DFT results

With PET-OMat-S (machine-learned potential), we obtain for Nb6V (space group C2/m, #12) a formation energy of 0.0 eV per atom.

With hybrid DFT (HSE06), we obtain for Cs2AgGeBr5Cl (space group I4mm, #107) a formation energy of -1.2 eV per atom.

With DFT-PBEsol, we obtain for In3Ga2Sb5 (space group P4/mmm) a formation energy of 0.1 eV per atom.

With SevenNet-l3i5 (machine-learned potential), we obtain for Sr2Mg2ZnAu3Ga4 (space group Cm, #8) a formation energy of -0.5 eV per atom.

With hybrid DFT (HSE06), we obtain for Co4CuSn5 (space group P4/mmm, #123) (remark: doubtful: it includes the strain energy of another functional's geometry) a formation energy of 0.3 eV per atom.

Calculations on HfMgTi2Sb2 (space group I4mm, #107) with DFT-PBEsol yield a formation energy of -0.4 eV per atom.

Calculations on YTiNbIr2 (space group I-4m2) with DFT-PBEsol yield a formation energy of -0.7 eV per atom.

With PET-MAD-S 1.6 (machine-learned potential), we obtain for Au2AlInS4 (space group P2221, #17) a formation energy of -0.6 eV per atom.

Calculations on AlGaB4 (space group C2/m, #12) with DFT (r2SCAN) yield a formation energy of 0.2 eV per atom.

With DFT (r2SCAN), we obtain for Cu2TiTe3 (space group P21/m) (remark: doubtful: it includes the strain energy of another functional's geometry) a formation energy of -0.5 eV per atom.

Calculations on Cu4PbGeS4Se2 (space group Cm) with PET-MAD-S 1.6 (machine-learned potential) yield a formation energy of -0.3 eV per atom.

Calculations on BaGa6 (space group Cmcm) with vdW-DF2 (remark: doubtful: it includes the strain energy of another functional's geometry) yield a formation energy of -0.2 eV per atom.